Calculated properties

| crystal | space group | method | result |
|---|---|---|---|
| tetragonal Pd₃Cu₄Ag | No. 139 | r2SCAN | palladium 4d density of states at the Fermi energy per eV per palladium atom 0.17; copper 3d density of states at the Fermi energy per eV per copper atom 0.12; silver 4d density of states at the Fermi energy per eV per silver atom 0.033 |
| monoclinic Y₂Hf₄Al₃N₃ | No. 15 | r2SCAN | net spin moment μS from a spin-orbit calculation 0.61 μB per formula unit |